Computed values

r2SCAN+rVV10 run on (0001) face of beta-Si3N4 carrying 6.0 OH and 6.0 NH groups per square nanometer, etch step (*N)2(*NH)Si(OH) + HF(g) + NH3(g) → (*N)2(*NH)SiF + H2O(g) + NH3(g) (HF replacing OH, with NH3 as the proton's relay), 1.50 nm² cell (remark: one edge is a state of the slab's back; the surface is metastable, as it has a lower form) finished: vacuum-aligned HOMO level of the starting slab = -6.62 eV, energy of the lowest unoccupied state of the initial slab, referenced to vacuum = -2.00 eV, highest occupied energy level of the slab relative to vacuum after the reaction step and removal of any gaseous product = -6.57 eV, slab LUMO energy vs. vacuum after reaction, with any gas-phase product removed = -1.98 eV
r2SCAN+rVV10 run on bare (11-20) face of GaN, reaction AsH3(g) → AsH2* + H* (dissociative adsorption; AsH2 goes to the Ga atom and H to the N atom) at two bonded surface atoms (bare Ga and bare N), 1.14 nm² cell (remark: its k-points omit Γ, so the gap may be too wide) finished: vacuum-referenced highest occupied level of the unreacted slab = -6.20 eV, E_LUMO of the slab vs. vacuum (before the step) = -3.12 eV
r2SCAN+rVV10 run on hydroxylated α-Al2O3(0001), with 15.3 bridging OH per nm², reaction O-H* + In(acac)3 → O-In(acac)2* + Hacac (first ligand exchange), 1.37 nm² cell finished: vacuum-referenced highest occupied level of the unreacted slab = -5.57 eV, E_LUMO of the slab vs. vacuum (before the step) = -0.60 eV, highest occupied level of the slab relative to the vacuum level after the reaction and removal of any gaseous product = -5.33 eV, energy of the slab's lowest unoccupied state relative to the vacuum level after reaction and removal of any gas-phase product = -2.06 eV
r2SCAN+rVV10 run on Si0.5Ge0.5(100)-(2×1), with one H on each dimer atom, etch step (*Ge)(*Si)Ge(OH)2 + H2O(g) + H2O(g) → (*Si)Ge(OH)3 + *GeH + H2O(g) (H2O breaking the Ge-Ge back bond, with a second H2O as the proton's relay; once the site has reacted with 1 H2O), at the Ge that starts bonded to O at 1.79, O at 1.80, Si at 2.40 and Ge at 2.44 Å, whose 2.44 Å bond breaks, 1.22 nm² cell (remark: its k-points omit Γ, so the gap may be too wide; one random arrangement of the alloy) finished: vacuum-aligned HOMO level of the starting slab = -5.06 eV, energy of the lowest unoccupied state of the initial slab, referenced to vacuum = -3.37 eV, highest occupied energy level of the slab relative to vacuum after the reaction step and removal of any gaseous product = -5.04 eV
r2SCAN+rVV10 run on F-Si(110) surface with each top Si atom singly terminated, etch step (*Si)(*SiF)SiF2 + F2(g) → (*SiF)SiF3 + *SiF (F2 breaking the Si-Si back bond; once the site has reacted with 1 F2), 1.25 nm² cell (remark: its k-points omit Γ, so the gap may be too wide) finished: vacuum-aligned HOMO level of the starting slab = -7.08 eV, energy of the lowest unoccupied state of the initial slab, referenced to vacuum = -5.07 eV, highest occupied energy level of the slab relative to vacuum after the reaction step and removal of any gaseous product = -7.19 eV, slab LUMO energy vs. vacuum after reaction, with any gas-phase product removed = -5.19 eV
r2SCAN+rVV10 run on monoclinic HfO2(-111) hydroxylated to 2.3 terminal OH/nm² and 2.3 bridging OH/nm², reaction O-H* + O-ZrCl3* → (O)2ZrCl2* + HCl (later ligand exchange; following O-H* + ZrCl4 → O-ZrCl3* + HCl; the grafted Zr is bonded to two O and one OH of the surface), 1.31 nm² cell finished: vacuum-referenced highest occupied level of the unreacted slab = -7.78 eV, E_LUMO of the slab vs. vacuum (before the step) = -3.04 eV, transition-state shift in the cell's outward dipole with respect to the surface before the reaction step = 0.06 e Å
r2SCAN+rVV10 run on H-Ge(110) surface with each top Ge atom singly terminated, etch step (*Ge)(*GeH)2GeH + Br2(g) → (*GeH)2GeHBr + *GeBr (Br2 breaking the Ge-Ge back bond), 1.36 nm² cell (remark: its k-points omit Γ, so the gap may be too wide) finished: vacuum-aligned HOMO level of the starting slab = -4.97 eV, energy of the lowest unoccupied state of the initial slab, referenced to vacuum = -2.84 eV, highest occupied energy level of the slab relative to vacuum after the reaction step and removal of any gaseous product = -5.47 eV, slab LUMO energy vs. vacuum after reaction, with any gas-phase product removed = -3.54 eV
r2SCAN+rVV10 run on α-cristobalite SiO2(101) with 4.9 single silanols per nm², reaction B-O-H* + ZnEt2 → B-O-ZnEt* + C2H6 (next cycle's ligand exchange; following O-H* + BCl3 → O-BCl2* + HCl and then O-BCl2* + H2O → O-BCl(OH)* + HCl and then O-BCl(OH)* + H2O → O-B(OH)2* + HCl; the grafted B is bonded to one O of the surface), 1.63 nm² cell finished: vacuum-referenced highest occupied level of the unreacted slab = -8.05 eV, E_LUMO of the slab vs. vacuum (before the step) = -1.42 eV, transition-state shift in the cell's outward dipole with respect to the surface before the reaction step = 0.03 e Å
r2SCAN+rVV10 run on hydroxylated monoclinic-phase ZrO2(-111) at 4.5 bridging OH per nm², reaction O-Zr(OtBu)3* + H2O → O-Zr(OH)(OtBu)2* + tBuOH (co-reactant's ligand exchange; following O-H* + Zr(OtBu)4 → O-Zr(OtBu)3* + tBuOH; the grafted Zr is bonded to two O of the surface), 1.33 nm² cell finished: vacuum-referenced highest occupied level of the unreacted slab = -5.96 eV, E_LUMO of the slab vs. vacuum (before the step) = -1.59 eV, transition-state shift in the cell's outward dipole with respect to the surface before the reaction step = 0.05 e Å
r2SCAN+rVV10 run on otherwise clean AlN(10-10), reaction GaCl2* → GaCl* + Cl* (decomposition of an adsorbed fragment; the group's Cl moves to a surface Al atom that is three or more bonds from its site, and its Ga atom bonds to a surface N atom that is two bonds from its site) at two bonded surface atoms (Al-H and N-GaCl2), 1.23 nm² cell (remark: its k-points omit Γ, so the gap may be too wide; the initial surface has a lower form; the surface rearranged as it relaxed) finished: vacuum-referenced highest occupied level of the unreacted slab = -5.82 eV, E_LUMO of the slab vs. vacuum (before the step) = -2.93 eV